Simulation summary

At the DFT (LDA) level, V4Se3S5 (Cm) (remark: doubtful: it includes the strain energy of another functional's geometry) shows a formation energy of -0.94 eV/atom.